Ba3AgAu2 in Cmmm, #65
functional: DFT (r2SCAN)
density of states at the Fermi energy including spin-orbit interaction: 0.81 per eV per atom

Ca2Pd2AgAu5 in P4/mbm, #127
functional: DFT (r2SCAN)
density of states at the Fermi energy including spin-orbit interaction: 0.26 per eV per atom

Ti5Sn3O in P63/mcm
functional: DFT (r2SCAN)
density of states at the Fermi energy including spin-orbit interaction: 0.61 per eV per atom

CrNi6Ir in I4/mmm
functional: DFT (r2SCAN)
density of states at the Fermi energy including spin-orbit interaction: 1.29 per eV per atom
cohesive energy with SOC: 4.67 eV per atom

Y6IrSe5 in C2/m, #12
functional: DFT (r2SCAN)
density of states at the Fermi energy including spin-orbit interaction: 0.58 per eV per atom

BaAu8Zn4 in I4/mmm, #139
functional: DFT (r2SCAN)
density of states at the Fermi energy including spin-orbit interaction: 0.30 per eV per atom

Co2PtSn4 in R-3m, #166
functional: DFT (r2SCAN)
density of states at the Fermi energy including spin-orbit interaction: 0.52 per eV per atom

MgPt2Zn2 in P4/mbm, #127
functional: DFT (r2SCAN)
density of states at the Fermi energy including spin-orbit interaction: 0.23 per eV per atom
cohesive energy with SOC: 3.61 eV per atom

La2PtAu3Zn4 in P-4m2, #115
functional: DFT (r2SCAN)
density of states at the Fermi energy including spin-orbit interaction: 0.57 per eV per atom

CoNi5Ir6 in Immm, #71
functional: DFT (r2SCAN)
density of states at the Fermi energy including spin-orbit interaction: 0.88 per eV per atom
cohesive energy with SOC: 5.44 eV per atom

MgTiCoIr in F-43m, #216
functional: DFT (r2SCAN)
density of states at the Fermi energy including spin-orbit interaction: 0.29 per eV per atom
cohesive energy with SOC: 4.85 eV per atom

MnSn in P63/mmc
functional: DFT (r2SCAN)
density of states at the Fermi energy including spin-orbit interaction: 0.35 per eV per atom

LaAg4Au in F-43m
functional: DFT (r2SCAN)
density of states at the Fermi energy including spin-orbit interaction: 0.37 per eV per atom

Sr2Au3Bi in Fmmm, #69
functional: DFT (r2SCAN)
density of states at the Fermi energy including spin-orbit interaction: 0.34 per eV per atom

MgIrPdGa in Pmmm, #47
functional: DFT (r2SCAN)
density of states at the Fermi energy including spin-orbit interaction: 0.29 per eV per atom

Y4PtSeS2 in P2/m, #10
functional: DFT (r2SCAN)
density of states at the Fermi energy including spin-orbit interaction: 0.55 per eV per atom